DFT results

r²SCAN+D3(BJ) predicts that a germanium substitutional on phosphorus (Ge_P) in TiP2O6F2 [P-3, no. 147] (1 in every 6 substituted) (remark: doubtful: the moment doesn't fit the electron count, so bands are partly filled on this k-mesh) has a calculated widest band gap in the vicinity of the Fermi level of 2.979 eV and a calculated highest occupied to lowest unoccupied eigenvalue gap of 0.000 eV. DFT (r2SCAN) predicts that La substituting for Sr in cubic SrTiO3 [Pm-3m] (1 in 8) has a calculated widest band gap in the vicinity of the Fermi level of 2.486 eV and a calculated highest occupied to lowest unoccupied eigenvalue gap of 0.000 eV. Measurements on undoped SrTiO3 (Pm-3m) find a band gap of 3.2 eV (298 K). DFT (r2SCAN) predicts that AgCuSn [I4/mmm, no. 139] has an electronic density of states near the Fermi level (within about 0.2 eV) of 0.304 states/eV per atom. r²SCAN+D3(BJ)-ATM+SOC predicts that LaPdCd [P-62m] has an electronic density of states near the Fermi level (within about 0.2 eV) of 0.662 states/eV per atom. hybrid DFT (HSE06) predicts that the (110) FeCoPt4Ni4 surface [P4mm, no. 99] (thickness t = 3.8 Å) has a net magnetic moment μ of 1.1 μB per atom. DFT (r2SCAN) gives the (0001) hcp tin surface [P63/mmc, no. 194] (thickness t = 16.0 Å) (remark: doubtful) an E_vac − EF of 4.3 eV. Experiment gives Sn (I41/amd) a work function of 4.35 eV. DFT (r2SCAN) gives the (110) surface of Rh2AgZn3 [P4/mmm] (8.6 Å film) an E_surf of 1.6 J/m². SCAN predicts that a neutral tungsten antisite on the chromium site (W_Cr) in WCr4 [I4/m, no. 87] (25-atom supercell, W-rich conditions) (remark: doubtful: it includes the strain energy of another functional's geometry) has a formation enthalpy of 0.2 eV. DFT (r2SCAN) gives Mg3VO4 [P2/c, no. 13] a calculated widest band gap in the vicinity of the Fermi level of 2.147 eV and a calculated highest occupied to lowest unoccupied eigenvalue gap of 2.147 eV. DFT (r2SCAN) predicts that Hf substituting for Ta in K2TaNbO6 [Cm] (1 in 4) (remark: doubtful: the moment doesn't fit the electron count, so bands are partly filled on this k-mesh) has a total magnetization of the cell of 0.555 μB and a maximum site-projected spin moment of 0.042 μB. hybrid DFT (HSE06) predicts that a molybdenum substitutional on niobium (Mo_Nb) in niobium monosulfide [P-3m1, no. 164] (1 in every 18 substituted) has a substitution energy E_sub of 1.5 eV. PET-OMat-S (machine-learned potential) predicts that an antimony substitutional on arsenic (Sb_As) in BaHfAs2O8 [P-3, no. 147] (1 in every 6 substituted) has a substitution energy E_sub of 0.9 eV. DFT-PBEsol gives Ni6GaAl5 [Cmmm, no. 65] a bulk elastic modulus of 175 GPa. DFT (LDA) gives a neutral As vacancy (next to 3 Al and 1 In) in InAl3P2As2 [P3m1] (72-atom cell) (remark: doubtful: the moment doesn't fit the electron count, so bands are partly filled on this k-mesh) a total magnetization of the cell of 0.742 μB and a maximum site-projected spin moment of 0.160 μB. DFT-PBEsol predicts that the (10-10) NbMnAs surface [P-62m, no. 189] (thickness t = 16.7 Å) (remark: not the ground state; doubtful) has an average nearest-neighbour interatomic distance of 2.474 Å, a film thickness (nucleus to nucleus) of 15.22 Å and a minimum distance between any two atoms of 2.354 Å. hybrid DFT (HSE06) gives a neutral missing carbon atom (V_C) (site 2 of 2) in Nb2CN [P-6m2, no. 187] (48 atoms per supercell, pure elements as reference) (remark: doubtful: it includes the strain energy of another functional's geometry) a formation enthalpy of 0.5 eV. EV93 predicts that the (010) surface of InBiS2 [C2/m] (9.3 Å film) has a CBM depth below vacuum of 4.1 eV. vdW-DF2 gives Li3Hg2In3S8 [P-4, no. 81] a cell volume per atom of 25 A^3/atom. r²SCAN+rVV10 gives a chromium substitutional on cobalt (Cr_Co) in Co3NiAs3S5 [R3, no. 146] (1 in every 6 substituted) an electronic density of states near the Fermi level (within about 0.4 eV) of 0.408 states/eV per atom. DFT-PBEsol predicts that Ag10Cu3Au [Pm] (remark: doubtful: the k-mesh, or the interpolation on it, may be too coarse) has an a of 4.885 Å and a lattice parameter b of 2.820 Å. hybrid DFT (HSE06) predicts that a platinum substitutional on nickel (Pt_Ni) in ZrFeNi4 [F-43m, no. 216] (1 in every 16 substituted) (remark: doubtful: the run may have ended in a false, metastable or unconverged electronic or spin state) has an electronic density of states near the Fermi level (within about 0.4 eV) of 0.488 states/eV per atom, a spin polarization P close to the Fermi level of -33.19 %, a total magnetization of the cell of 17.52 μB and a maximum site-projected spin moment of 3.343 μB. DFT (r2SCAN) predicts that a neutral missing barium atom (V_Ba) in BaGa2Se2Te2 [Cccm, no. 66] (supercell of 42 atoms) has an average outward relaxation of the first-neighbor shell around the defect of -0.032 Å and a maximum host-atom displacement of 0.139 Å. DFT (r2SCAN) gives the (010) ZrNbSi surface [Pnma, no. 62] (thickness t = 5.4 Å) an electronic density of states near the Fermi level (within about 0.2 eV) of 0.813 states/eV per atom. r²SCAN+D3(BJ) gives a sheet of TiCl2 [Fmm2] (1 layer) an energy of cleavage of 0.3 J/m².